Computed values

[PBEsol, with HSE06's band energies] RbSmSe2 in R-3m, carriers: both: magnitude of the thermoelectric power α for hole doping of 10¹⁸ cm⁻³ within that model = 510 μV K⁻¹, hole density-of-states effective mass (HSE06 bands) = 1.37 mₑ, ambipolar mobility = 25 cm²/Vs
[PBEsol, with HSE06's band energies] rhombohedral TlSmS2 in R-3m, carriers: both: magnitude of the thermoelectric power α for hole doping of 10¹⁸ cm⁻³ within that model = 330 μV K⁻¹, relative contribution of acoustic modes to the resistivity of holes, to the nearest 5% = 0.0 %, hole density-of-states effective mass (HSE06 bands) = 0.35 mₑ, ambipolar mobility = 21 cm²/Vs